First-principles data

With harmonic transition-state theory on optB88-vdW//rev-vdW-DF2, we obtain for the decomposition of surface-bound N2H4 to surface-bound NH2NH and H on Mo(110) with 1.1 coadsorbed C6H6 per nm² (A = 1.75 nm²) (remark: the same calculation in rev-vdW-DF2 missed its lab check on clean surfaces' barriers) a 200 °C forward rate constant, log10(k/s⁻¹) of 9.0, a 300 °C forward rate constant, log10(k/s⁻¹) of 9.7, a 400 °C forward rate constant, log10(k/s⁻¹) of 10.2 and a log10 of the reverse rate constant in s⁻¹ at 300 °C, per site at unit coverages of -3.1.

Calculations on an O atom (in CH3O3Zn; bonded to O and Zn; accepting an H bond from O) of the adsorbed product of the step O-ZnMe* + O3 → O-Zn(OOOMe)* (earlier: ZnMe2 binds at O-H and loses Me as CH4) on α-cristobalite SiO₂ (101) with silanol number αOH = 4.9 nm⁻² (single silanols) (areal coverage of 0.61 per square nanometer) with PBEsol ΔSCF on r²SCAN+rVV10 geometries (remark: not checked against measurements; the product may have lower forms; less sure, as electrons probably drifted into a level that the hole pulls down) yield an O 1s binding energy shift relative to O bonded to O in gas-phase O₃ of -3.68 eV.

With HSE06 on r²SCAN geometries, we obtain for a Zn atom (bonded to 4 O; 3.29 Å from the defect) at an O vacancy holding one H (charge -1; as H on metal; the missing O was bonded to 3 In; nearest metals In at 1.8 Å, In at 2.1 Å, In at 2.7 Å, In at 3.5 Å and In at 3.6 Å) in non-crystalline In-Zn oxide of metal composition In:Zn = 2:1 (remark: such values missed their lab check; a learned potential made the glass; it may ionize in a larger cell; metals trap two of the electrons, and in HSE06 such forms are almost never as stable as charge +1) a nuclear quadrupole coupling constant C_Q of ⁶⁷Zn of 22.0 MHz.

With RPBE//rev-vdW-DF2, we obtain for CH₃OH* → CH₂OH* + H* over the clean Al-terminated D023-ZrAl₃(110) surface a forward activation barrier from the adsorbed reactant of 1.71 eV and a saddle-point energy with respect to the gaseous reactant of 1.37 eV.

Calculations on one Ar atom in non-crystalline Zr₂Al₂O₇ with rev-vdW-DF2 on r²SCAN+rVV10 geometries (remark: not checked against measurements; a learned potential made the glass) yield a solution energy E_sol at the lowest-energy site (gas-phase reference, negative = bound, median over 5 simulation cells) of 1.44 eV.

Calculations on O on the N site complexed with the B vacancy (O_{N}–V_{B}) in c-boron nitride (charge state 0, S = 1, approximately C_3v symmetry) with r²SCAN on HSE06 geometries yield a total spin population on the B atoms of -0.05 electrons, a total spin population on the N atoms of 2.05 electrons and a total spin population on the O atoms of 0.00 electrons.

With BEEF-vdW on rev-vdW-DF2 geometries, we obtain for an ordered monolayer of the aminosilane C12H29NSi (O-H* + R-SiMe2(NMe2) → O-SiMe2R* + HNMe2, R = octyl) on hydroxylated α-Al₂O₃(11̄02) with 4.1 terminal and 4.1 bridging OH per nm² (areal density 2.05 nm⁻², 1-molecule supercell) (remark: not checked against measurements) a monolayer formation energy per molecule from the uncoated substrate and the vapor (negative values favorable) of -1.39 eV.

With r2SCAN, we obtain for vacancy-mediated migration of Pd in Ni₃Si (trinickel silicide) [Pm3̄m] (substitutional on the Ni site, paired with V_Ni) (remark: not checked against measurements) a solute–vacancy binding enthalpy at 0 K (positive when the pair is bound) of 0.23 eV.

With rev-vdW-DF2, we obtain for an ordered monolayer of the phosphonic acid C7H9O3P (R-PO(OH)2 → RPO3H* + H*, R = benzyl, H* on a surface anion) on WO₃(001) (monoclinic, clean surface) (areal density 3.69 nm⁻², 2-molecule supercell) (remark: this kind of calculation missed its lab check; protons moved, so the layer isn't quite the equation's product) a d_SAM (top uncoated-surface atom to top adsorbate atom, excl. H) of 6.2 Å.

With r²SCAN+rVV10, we obtain for the reaction PCl3(g) → PCl2* + Cl* (dissociative adsorption) at neighbouring atoms of two dimers in one row (bare Si and bare Si) on H-terminated Si(001)-(2×1) except at the reaction site (surface supercell of 2.36 nm²) a formed P-Si bond length in the final state (FS) of 2.31 Å and a formed Cl-Si bond length in the final state (FS) of 2.09 Å.

Calculations on NH₃* → NH₂* + H* on Rh(111) precovered with 11.9 F/nm² (A = 1.01 nm²) with harmonic transition-state theory on rev-vdW-DF2 (remark: this method missed its lab check on clean surfaces' barriers; the layer rearranges into a higher form than its reference, and a lower one may exist) yield a log10 of the reverse rate constant in s⁻¹ at 300 °C, per site at unit coverages of 9.7.

With r²SCAN+rVV10, we obtain for the reaction BCl* → B* + Cl* (decomposition of an adsorbed fragment; the group's Cl moves to a surface Ge atom that is bonded to its site) bridging neighbouring atoms of two dimers in one row (Ge and Ge) on otherwise clean Ge(001)-(2×1) surface (surface supercell of 2.56 nm²) (remark: not checked against measurements; the reference surface relaxed to a lower form; the surface rearranged as it relaxed) an energy of the products relative to the reactants of 0.56 eV.

With HSE06-D3(BJ)//r²SCAN+rVV10, we obtain for the etch reaction GeO2(s) + 4 HCOOH(g) → Ge(HCOO)4(g) + 2 H2O(g) of GeO₂ (bulk) [P42/mnm] (remark: only r2SCAN+rVV10 has a lab check's verdict) an overall reaction energy per atom removed of 1.19 eV.

With r²SCAN+rVV10//rev-vdW-DF2, we obtain for the surface reaction (CH₃)₂NNH₂_ads → CH₃N(CH₂)NH₂_ads + H_ads on Ru(0001) with 2.0 × 10¹⁴ cm⁻² of preadsorbed CH₂CHCHCH₂ (A = 1.02 nm²) (remark: the same calculation in rev-vdW-DF2 missed its lab check on clean surfaces' barriers) a forward activation barrier from the adsorbed reactant of 0.54 eV and a transition-state destabilization relative to the clean surface, both energies referenced to the gas (positive = less stable) of 0.71 eV.

With r2SCAN, we obtain for an O atom (bonded to 2 Ga and 1 Zn; 3.58 Å from the defect) at an O vacancy (charge 0; the missing O was bonded to 3 Ga; nearest metals Ga at 1.5 Å, Ga at 1.9 Å, Ga at 2.2 Å, Ga at 3.1 Å and Zn at 3.4 Å) in amorphous Ga-Zn oxide (Ga:Zn = 2:1) (remark: not checked against measurements; a learned potential made the glass; includes a lasting rearrangement of the glass; with the core hole its sign may differ) an O 1s BE shift (initial state only) vs. mean O BE of the defect-free film of 0.06 eV and an initial-state ΔBE(O 1s) vs. the same atom without the defect of 0.04 eV.

Calculations on a C atom (bonded to 3 H and Al; C-Al 1.96 Å) of intact adsorbed AlMe3 on bare, unpassivated (1̄11) surface of the monoclinic polymorph of HfO₂ (areal coverage of 0.76 per square nanometer) with HSE06 ΔSCF on r²SCAN+rVV10 geometries (remark: not checked against measurements) yield a C 1s core-level shift (CLS) referenced to C coordinated by 3 H and Al in the free AlMe3 molecule of -1.45 eV.

Calculations on the complexation reaction [SnCl(H₂O)₃]⁺ + Cl⁻ → [SnCl₂(H₂O)] + 2 H₂O in water with r²SCAN-D4/SMD//B3LYP-D4 with no outer waters (remark: the same calculation in ωB97M-V/SMD missed its lab check; the method's mean absolute error on like measurements is 10.1 log units) yield a log10 of the stability constant at 25 °C of 10.7.

With ωB97M-V//ωB97X-D3(BJ), we obtain for the gas-phase dissociation Ni(OH)(iPr-amd)⁺ → Ni(OH)⁺ + iPr-amd (iPr-amd: N,N'-diisopropylacetamidinato) (remark: not checked against measurements; a ground state's spin is unsure) a ΔE of dissociation at 0 K of 4.78 eV.

Calculations on gaseous GaCl2(NEt2) (name: dichloro(diethylamido)gallium) with binary-encounter-Bethe (BEB) theory on G0W0 levels//ωB97X-D3(BJ) (remark: not checked against measurements) yield an electron collisional ionisation rate coefficient in a Maxwellian plasma with kT_e = 2 eV of 4.7e-16 m³/s, an electron collisional ionisation rate coefficient in a Maxwellian plasma with kT_e = 3 eV of 4.1e-15 m³/s, an electron collisional ionisation rate coefficient in a Maxwellian plasma with kT_e = 5 eV of 2.9e-14 m³/s and an electron collisional ionisation rate coefficient in a Maxwellian plasma with kT_e = 10 eV of 1.6e-13 m³/s.

Calculations on gaseous Cu(NH3) (name: amminecopper) with B2GP-PLYP-D3(BJ)//ωB97X-D3(BJ) (remark: not checked against measurements) yield an adiabatic electron affinity (anion is a weakly bound complex of fragments) of 0.77 eV and a vertical detachment energy (VDE) of the anion as a loosely bound fragment complex of 1.29 eV.

With PBEsol on r²SCAN geometries, we obtain for one impact of a neutral 15 eV Ar atom on free sheet of graphene (incident along the normal, aimed at a point 0.1 Å from the middle of the widest gap between the top atoms, on a line that passes 1.32 Å from C at the top and 1.36 Å from C at the top, slab at 0 K, at the moment of the greatest force on the projectile) (remark: not checked against measurements; one trajectory, not a mean) a potential energy relative to the slab at rest and the projectile at infinity of 8.96 eV.

Calculations on Ga on the Zr site complexed with Ge on the Zr site (Ga_{Zr}–Ge_{Zr}) in monoclinic zirconia (charge 0, spin 1/2, about C1 symmetry, nucleus: Ge with 6 O at 1.87 to 2.00 Å, part of the defect, 1.88 Å from the atom with the most spin) with DD-PBE0 on HSE06 geometries (remark: a lower, rearranged state exists; the isotropic part lacks core polarization) yield an a_iso(⁷³Ge) of 10.7 MHz and a ⁷³Ge axial hyperfine parameter b (defined by A∥ = a + 2b) of 0.24 MHz.

Calculations on an O atom (bonded to 3 Ga at 1.85 to 1.87 Å) in non-crystalline In-Ga oxide of metal composition In:Ga = 1:5 (no defects, quench #5) with LAK on r²SCAN geometries (remark: such values missed their lab check; a learned potential made the glass) yield a C_Q (e²qQ/h) of ¹⁷O of 5.66 MHz.

With r²SCAN+rVV10, we obtain for the antipolar Pbca phase of ZrO₂ with Y substituted on 12.5% of the cation sites and 3.12% of the O sites vacant for charge compensation (epitaxially strained to the (001) plane of the polar phase at -2% biaxial strain, in its own lowest-energy orientation, single Zr₂₈Y₄O₆₂ SQS) (remark: not checked against measurements; a more distorted form of the stress-free polar phase is lower) a ΔE relative to the polar Pca2_1 film of -49.8 meV per formula unit.